DFT results

Ba6Au3O [Cmc21]
functional: r2SCAN
formation energy: -1.03 eV/atom

Ga3CuPd4Y2 [P-4m2]
functional: r2SCAN
formation energy: -0.75 eV/atom

AcSr3Sb2N [Immm]
functional: r²SCAN+rVV10
formation energy: -1.30 eV/atom

Ga5CuSc [P4/mmm]
functional: r2SCAN
formation energy: -0.30 eV/atom

K2SeF6 [P-3m1]
functional: r2SCAN
formation energy: -2.38 eV/atom

Nb2Rb5S4Cl9 [Immm]
functional: r²SCAN+rVV10
formation energy: -1.81 eV/atom

AlZnCuSc [F-43m]
functional: r2SCAN
formation energy: -0.41 eV/atom

Nb13AgO33 [C2]
functional: r2SCAN
formation energy: -2.80 eV/atom